Computed values

harmonic transition-state theory on r²SCAN+rVV10//rev-vdW-DF2 predicts that the dissociation of adsorbed N₂H₄ to adsorbed NH₂NH and H on Mo(321) with 1.8 preadsorbed acetylacetonate ligands per nm² (1.67 nm² cell, acac: acetylacetonate) (remark: the same calculation in rev-vdW-DF2 missed its lab check on clean surfaces' barriers; the layer has a lower arrangement that the search missed; any barrier to entering the layer is left out) has a decadic logarithm of the reactive sticking coefficient at 300 °C in the absence of blocking by the layer of 0.0.